Computed values

* Sn on Ta's site in amorphous TaN, mean over sites: r2SCAN (remark: a learned potential made the glass) Bader charge of Sn 0.76 e, Bader volume of Sn 16.6 Å³, magnetic moment of Sn 0.0 μB, distance from Sn to its nearest atom 2.18 Å
* gas-phase dissociative ionization e⁻ + RuMeCl2 → RuCl2 + CH3⁺ + 2 e⁻: PBE0-D3(BJ)//ωB97X-D3(BJ) (remark: not checked against measurements) thermochemical threshold energy at 0 K 11.90 eV
* dissociation of adsorbed CHNH2 into adsorbed NH2 and CH on the Si-terminated C54 TiSi2(111) surface: harmonic transition-state theory on RPBE//rev-vdW-DF2 log10 of the forward rate constant in s⁻¹ (200 °C) 1.6, log10 of the forward rate constant in s⁻¹ (300 °C) 3.6, log10 of the forward rate constant in s⁻¹ (400 °C) 5.0, log10 of the backward rate constant in s⁻¹ (300 °C, per site at unit coverages) -4.1
* methylated amorphous SiO2 (a model of SiOCH), with 2.8 Si-CH3 and 1.4 OH per nm², reaction O-H* + BCl3 → O-BCl2* + HCl, 1.45 nm² cell, gas at 10 Pa: transition-state theory on r2SCAN+rVV10 (remark: this method missed its lab check on sticking probabilities; one patch of a glass that a learned potential made; the slab may have a lower form) log10 of the net rate per site in s⁻¹, ignoring competing reactions (150 °C) -1.0, log10 of the net rate per site in s⁻¹, ignoring competing reactions (250 °C) -0.8, log10 of the net rate per site in s⁻¹, ignoring competing reactions (350 °C) -0.6, log10 of the net rate per site in s⁻¹, ignoring competing reactions (450 °C) -0.5